Simulation summary

Calculations on the first transition state for Si–N bond cleavage in SiF3-NHSi(CH3)3 (SiCN cluster model) by H3PO4 in water (3 further explicit waters, etchant at 1 mol/L, associative path; at this point: Si-O forms) with B3LYP-D4/C-PCM yield a silicon–nitrogen separation along the bond to the leaving group of 1.675 Å, an imaginary-mode frequency νi (magnitude) of 154 cm-1, a Si···O distance for the bond being formed of 2.252 Å and an angle between the forming bond and the leaving-group bond of 85 deg.
Calculations on the intermediate in the aqueous cleavage of the Si-N bond of Si(OH)3-NHSiH3 (a cluster model of silicon nitride) by H3PO4 (6 further explicit waters, etchant at 1 mol/L, associative path; at this point: adduct) with B3LYP-D4/C-PCM yield a silicon–nitrogen separation along the bond to the leaving group of 1.987 Å.